Calculated properties

[binary-encounter-Bethe (BEB) theory on G0W0 levels//ωB97X-D3(BJ)] gaseous AlMe(acac), name: (acetylacetonato)(methyl)aluminium (remark: this method missed its lab check): maximum total electron-impact ionization cross section = 22.0 Å²
[binary-encounter-Bethe (BEB) theory on G0W0 levels//ωB97X-D3(BJ)] gaseous TaHF3, name: trifluorohydridotantalum (remark: not checked against measurements): maximum total electron-impact ionization cross section = 8.32 Å², position of the maximum in the electron ionisation cross-section = 100 eV
[binary-encounter-Bethe (BEB) theory on Hartree-Fock orbitals with an ωB97M-V threshold] gaseous AsClBr2, name: dibromochloroarsine (remark: this method missed its lab check): maximum total electron-impact ionization cross section = 14.1 Å²
[binary-encounter-Bethe (BEB) theory on G0W0 levels//ωB97X-D3(BJ)] gaseous GaMe2(SH), name: dimethyl(sulfanyl)gallium (remark: this method missed its lab check): maximum total electron-impact ionization cross section = 13.9 Å²
[binary-encounter-Bethe (BEB) theory on G0W0 levels//ωB97X-D3(BJ)] gaseous Si(NMe2)4, name: tetrakis(dimethylamino)silane (remark: this method missed its lab check): maximum total electron-impact ionization cross section = 38.3 Å²
[binary-encounter-Bethe (BEB) theory on G0W0 levels//ωB97X-D3(BJ)] gaseous SiF(OMe)2, name: fluorodimethoxosilicon (remark: this method missed its lab check): maximum total electron-impact ionization cross section = 13.1 Å²
[binary-encounter-Bethe (BEB) theory on Hartree-Fock orbitals with an ωB97M-V threshold] gaseous GaMe2(GeH3), name: (germyl)dimethylgallium (remark: this method missed its lab check): maximum total electron-impact ionization cross section = 13.8 Å²
[binary-encounter-Bethe (BEB) theory on Hartree-Fock orbitals with an ωB97M-V threshold] gaseous Ga(CF3), name: (trifluoromethyl)gallium (remark: this method missed its lab check): maximum total electron-impact ionization cross section = 7.34 Å²
[binary-encounter-Bethe (BEB) theory on Hartree-Fock orbitals with an ωB97M-V threshold] gaseous BCl2(AsH3), name: (arsine)dichloroboron (remark: this method missed its lab check): maximum total electron-impact ionization cross section = 13.5 Å²
[binary-encounter-Bethe (BEB) theory on Hartree-Fock orbitals with an ωB97M-V threshold] gaseous [GaBr3]2, name: gallium tribromide dimer (remark: this method missed its lab check): maximum total electron-impact ionization cross section = 26.4 Å²
[binary-encounter-Bethe (BEB) theory on G0W0 levels//ωB97X-D3(BJ)] gaseous SiF3(OPh), name: trifluoro(phenoxy)silane (remark: this method missed its lab check): maximum total electron-impact ionization cross section = 19.7 Å²
[binary-encounter-Bethe (BEB) theory on G0W0 levels//ωB97X-D3(BJ)] gaseous SiCl(NMe2)3, name: chlorotris(dimethylamino)silane (remark: this method missed its lab check): maximum total electron-impact ionization cross section = 32.3 Å²
[binary-encounter-Bethe (BEB) theory on Hartree-Fock orbitals with an ωB97M-V threshold] gaseous CHI, name: iodomethylene (remark: this method missed its lab check; a ground state's spin is unsure): maximum total electron-impact ionization cross section = 7.56 Å²
[binary-encounter-Bethe (BEB) theory on Hartree-Fock orbitals with an ωB97M-V threshold] gaseous AlMe2(NHtBu), name: (tert-butylamido)dimethylaluminium (remark: this method missed its lab check): maximum total electron-impact ionization cross section = 21.8 Å²
[binary-encounter-Bethe (BEB) theory on Hartree-Fock orbitals with an ωB97M-V threshold] gaseous P(vinyl)2, name: divinylphosphorus (remark: this method missed its lab check): maximum total electron-impact ionization cross section = 13.0 Å²
[binary-encounter-Bethe (BEB) theory on G0W0 levels//ωB97X-D3(BJ)] gaseous IO2, name: iodine dioxide (remark: this method missed its lab check): maximum total electron-impact ionization cross section = 7.72 Å²